DFT results

Compound, Symmetry, Functional, Result
Ba2Cd(HPO4)2(H2PO4)2, No. 14, r²SCAN + spin-orbit coupling, valence-band spin splitting 0.00 meV; α (VB spin splitting) 0.00 eV Å; CB spin splitting 0.00 meV; linear spin-splitting coefficient of the conduction band 0.00 eV Å
CsK(ClO4)2, R-3m, r²SCAN + spin-orbit coupling, valence-band spin splitting 0.00 meV; α (VB spin splitting) 0.00 eV Å; CB spin splitting 0.00 meV; linear spin-splitting coefficient of the conduction band 0.00 eV Å
Ba2GeSe4, No. 11, r²SCAN + spin-orbit coupling, valence-band spin splitting 0.00 meV; α (VB spin splitting) 0.00 eV Å; CB spin splitting 0.00 meV; linear spin-splitting coefficient of the conduction band 0.00 eV Å
C2H10F7N2Ta, C2/c, r²SCAN + spin-orbit coupling, valence-band spin splitting 0.00 meV; α (VB spin splitting) 0.00 eV Å; CB spin splitting 0.00 meV; linear spin-splitting coefficient of the conduction band 0.00 eV Å
TlGeBrF6, No. 1, r²SCAN + spin-orbit coupling, valence-band spin splitting 24 meV; CB spin splitting 7 meV; linear spin-splitting coefficient of the conduction band 0.29 eV Å
RbInAs2O7, P-1, r²SCAN + spin-orbit coupling, valence-band spin splitting 0.00 meV; α (VB spin splitting) 0.00 eV Å; CB spin splitting 0.00 meV; linear spin-splitting coefficient of the conduction band 0.00 eV Å
Ca2SnS4, No. 62, r²SCAN + spin-orbit coupling, valence-band spin splitting 0.00 meV; α (VB spin splitting) 0.00 eV Å; CB spin splitting 0.00 meV; linear spin-splitting coefficient of the conduction band 0.00 eV Å
Na2AgPaCl8, No. 10, r²SCAN + spin-orbit coupling, valence-band spin splitting 0.00 meV; α (VB spin splitting) 0.00 eV Å; CB spin splitting 0.00 meV; linear spin-splitting coefficient of the conduction band 0.00 eV Å
RbNa2NbO4, No. 121, r²SCAN + spin-orbit coupling, valence-band spin splitting 8 meV; CB spin splitting 0.00 meV
C5H7N3O3, No. 14, r²SCAN + spin-orbit coupling, valence-band spin splitting 0.00 meV; α (VB spin splitting) 0.00 eV Å; CB spin splitting 0.00 meV; linear spin-splitting coefficient of the conduction band 0.00 eV Å
NaInTe2, I4/mcm, r²SCAN + spin-orbit coupling, valence-band spin splitting 0.00 meV; α (VB spin splitting) 0.00 eV Å; CB spin splitting 0.00 meV; linear spin-splitting coefficient of the conduction band 0.00 eV Å
CsNa3Li12Ge4O16, I4/m, r²SCAN + spin-orbit coupling, valence-band spin splitting 0.00 meV; α (VB spin splitting) 0.00 eV Å; CB spin splitting 0.00 meV; linear spin-splitting coefficient of the conduction band 0.00 eV Å